DFT results

According to DFT-r2SCAN, the potassium nickel sulfide K2Ni3S4 (space group Fddd, No. 70) (T = 300 K) has a lattice thermal conductivity of 2.3 W m⁻¹ K⁻¹, an isotopically pure lattice thermal conductivity of 2.3 W m⁻¹ K⁻¹, a lattice thermal conductivity at a crystallite size of 100 nm of 2.0 W m⁻¹ K⁻¹, a lattice component of thermal diffusivity of 1.3 mm²/s, a ρc_v of 1.80 MJ/(m³ K) and a C_v-weighted anharmonic phonon linewidth as % of frequency of 1.7.

According to r2SCAN+rVV10, CaMn8S16 (space group P-3m1) (at 300 K) (remark: metallic, and in good metals electrons carry most of the heat; the lattice part leaves out scattering by electrons, so may be too high) has a κ_L along a of 9.4 W m⁻¹ K⁻¹, a lattice contribution to the b-axis thermal conductivity of 9.4 W m⁻¹ K⁻¹ and a LTC along the c-axis of 1.7 W m⁻¹ K⁻¹.

According to DFT-r2SCAN, the neodymium manganese gallium sulfide Nd3MnGaS7 (space group P63, No. 173) (T = 300 K) has a lattice thermal conductivity of 1.8 W m⁻¹ K⁻¹, an isotopically pure lattice thermal conductivity of 1.9 W m⁻¹ K⁻¹, a lattice thermal conductivity at a crystallite size of 100 nm of 1.3 W m⁻¹ K⁻¹, a lattice component of thermal diffusivity of 1.1 mm²/s, a ρc_v of 1.71 MJ/(m³ K) and a C_v-weighted anharmonic phonon linewidth as % of frequency of 2.4.

At the r2SCAN+rVV10 level, the yttrium bismuth sulfide Y3BiS6 (space group R-3, No. 148) (T = 300 K) shows a lattice thermal conductivity of 3.1 W m⁻¹ K⁻¹, an isotopically pure lattice thermal conductivity of 3.2 W m⁻¹ K⁻¹, a lattice thermal conductivity at a crystallite size of 100 nm of 1.8 W m⁻¹ K⁻¹, a lattice component of thermal diffusivity of 2.1 mm²/s, a ρc_v of 1.47 MJ/(m³ K) and a C_v-weighted anharmonic phonon linewidth as % of frequency of 1.8.

According to r2SCAN+U, CoAs2O6 (space group P-31m) (at 600 K) has a κ_L along a of 11 W m⁻¹ K⁻¹, a lattice contribution to the b-axis thermal conductivity of 11 W m⁻¹ K⁻¹ and a LTC along the c-axis of 5.7 W m⁻¹ K⁻¹.

At the DFT-r2SCAN level, the calcium magnesium chromium nitride CaMg2CrN4 (space group Pmn21, No. 31) (T = 600 K) shows a κ_L along a of 6.3 W m⁻¹ K⁻¹, a lattice contribution to the b-axis thermal conductivity of 3.9 W m⁻¹ K⁻¹ and a LTC along the c-axis of 5.0 W m⁻¹ K⁻¹.

At the DFT-r2SCAN level, PbGe(PO4)2 (space group C2/c, No. 15) (T = 600 K) shows a lattice thermal conductivity of 1.1 W m⁻¹ K⁻¹, an isotopically pure lattice thermal conductivity of 1.1 W m⁻¹ K⁻¹, a lattice thermal conductivity at a crystallite size of 100 nm of 1.1 W m⁻¹ K⁻¹, a lattice component of thermal diffusivity of 0.39 mm²/s, a ρc_v of 2.84 MJ/(m³ K) and a C_v-weighted anharmonic phonon linewidth as % of frequency of 6.8.

At the r2SCAN+rVV10 level, WO(P2O7) (space group C2/m, No. 12) (T = 300 K) shows a κ_L along a of 1.6 W m⁻¹ K⁻¹, a lattice contribution to the b-axis thermal conductivity of 7.3 W m⁻¹ K⁻¹ and a LTC along the c-axis of 5.5 W m⁻¹ K⁻¹.

At the DFT-r2SCAN level, KNaNbOF5 (space group Pna21) (at 300 K) shows a κ_L along a of 0.89 W m⁻¹ K⁻¹, a lattice contribution to the b-axis thermal conductivity of 0.83 W m⁻¹ K⁻¹ and a LTC along the c-axis of 0.88 W m⁻¹ K⁻¹.

According to r2SCAN+U, SrCoAs2O7 (space group P21/c, No. 14) (T = 300 K) has a κ_L along a of 2.7 W m⁻¹ K⁻¹, a lattice contribution to the b-axis thermal conductivity of 2.4 W m⁻¹ K⁻¹ and a LTC along the c-axis of 2.4 W m⁻¹ K⁻¹.

According to DFT-r2SCAN, the magnesium niobium sulfide MgNb2S4 (space group Pnnm, No. 58) (T = 600 K) has a κ_L along a of 8.3 W m⁻¹ K⁻¹, a lattice contribution to the b-axis thermal conductivity of 2.3 W m⁻¹ K⁻¹ and a LTC along the c-axis of 9.7 W m⁻¹ K⁻¹.

According to r2SCAN+rVV10, BaMg2P2 (space group P-3m1) (at 300 K) has a κ_L along a of 7.5 W m⁻¹ K⁻¹, a lattice contribution to the b-axis thermal conductivity of 7.5 W m⁻¹ K⁻¹ and a LTC along the c-axis of 5.6 W m⁻¹ K⁻¹.